Simulation summary

Cl substituting for Co at the coincidence interface of Si-terminated CoSi2(111) with N-terminated wurtzite AlN(000-1), one solute atom per 1.10 nm², matched at 9:13 surface cells, rotated by 13.9°, AlN strained by 0.7% and 0.7%; DFT-PBEsol (remark: not checked against measurements; an idealized interface, with no sites tried inside the AlN; may depend strongly on the coverage); min E_seg vs. substitutional solute in bulk CoSi2 (E_seg < 0: segregation favored): -1.32 eV